{"compound": "rhombohedral ErSiO", "space_group": "R-3m", "method": "r2SCAN", "remark": "4f moments left out", "magnetic moment [Bohr magnetons per atom]": 0.00}
{"compound": "hexagonal LuNi5", "space_group": "P6/mmm", "method": "r2SCAN", "volumetric mass density [g/cm³]": 10.04, "formation energy ΔEcp relative to the most competing phases [meV atom⁻¹]": -15, "atomization energy per atom [eV/atom]": 4.90, "DOS at the Fermi level [per eV per atom]": 0.72}